1. tetragonal BaFe2HfO6 [P4/mmm]: HSEsol (remark: doubtful) largest atomic spin magnetic moment 3.901 μB
2. rhombohedral MgNiTi2O6 [R3]: revPBE largest atomic spin magnetic moment 1.512 μB
3. ScBi2FeO6 [R3], -1.5% uniaxial strain along [0001]: optB88-vdW (remark: not the ground state) largest atomic spin magnetic moment 3.925 μB
4. orthorhombic CaNiIn4 [Cmcm]: PBE largest atomic spin magnetic moment 0.000 μB
5. trigonal Sm2O3 [P-3m1]: HSE06 largest atomic spin magnetic moment 4.910 μB
6. tetragonal CoO [P4_2/mmc]: HSE06 largest atomic spin magnetic moment 0.341 μB [experimental value: CoO (rock salt, Fm-3m): ordered moment = 3.7 μB (for Co)]
7. orthorhombic Co3Al2GeO8 [Imm2]: PBEsol largest atomic spin magnetic moment 2.204 μB
8. corundum V2O3 [R-3c], shear strain of +1.5% between the [11-20] and [1-100] directions: PBE largest atomic spin magnetic moment 1.051 μB [experimental value: unstrained V2O3 (R-3c): ordered moment = 1.2 μB (for V)]